Calculated properties

* Ba₂Ag₃In₄Ga in #115: r2SCAN density of states within about 0.4 eV of the Fermi level 0.519 states/eV per atom
* Ti₃Ta₂C₄ in #12, Pb_Ta defect, 1 of 6 replaced: HSE06 (remark: doubtful: it includes the strain energy of another functional's geometry) substitution energy 5.63 eV
* Mg₂In₅Bi (100) surface in #55, film thickness 16.9 Å: BEEF-vdW density of states within about 0.2 eV of the Fermi level 0.429 states/eV per atom
* Mo4Mn5CrFe2 in C2/m: MGGAC (remark: doubtful: the average over energy may be far from the value at the Fermi level itself, and can even change the other way) density of states within about 0.4 eV of the Fermi level 1.180 states/eV per atom
* WMo₂O₆ (100) surface in #136, film thickness 4.9 Å: HSE03 (remark: doubtful: it includes the strain energy of another functional's geometry) surface energy 1.51 J/m2
* Cs2Cd2SPo2 in C2/m: r2SCAN+rVV10 mean electron mass 0.18 m_e
* Ti3Nb3GeSi2 in P-62m, (10-10) surface, 11.8 Å film: SG4 work function 4.07 eV
* CaZnAl (100) surface in #44, film thickness 9.0 Å: r2SCAN work function 3.70 eV
* SbP₅ in #8, V_P× defect (site 4 of 5), 60-atom cell, Sb-rich growth conditions: LDA (remark: doubtful: it includes the strain energy of another functional's geometry) defect formation energy 1.45 eV
* SrMgBiI in #166, 2D form, 2-layer slab: rVV10 cleavage energy 0.23 J/m2
* Nb₂PdAl₃ (10-10) surface in #194, film thickness 13.5 Å: PBEsol work function 4.12 eV
* La₂Sb (101) surface in #129, film thickness 12.3 Å: HSE03 (remark: doubtful: it includes the strain energy of another functional's geometry) surface energy 0.95 J/m2